At the r²SCAN level, Fe₆Sn₆Tm (P6/mmm, No. 191) shows a Tm 5d partial density of states at the Fermi level per eV per Tm atom of 0.71, a Fe 3d partial density of states at the Fermi level per eV per Fe atom of 0.54, a Sn 5s partial density of states at the Fermi level per eV per Sn atom of 0.038 and a Sn 5p partial density of states at the Fermi level per eV per Sn atom of 0.17.

At the r²SCAN level, Ag₃Ir₂LiO₆ (C2/m, No. 12) shows an interband part of Im ε(ω) at a photon energy of 3 eV of 6.5 and an interband part of Im ε(ω) at a photon energy of 5 eV of 5.3.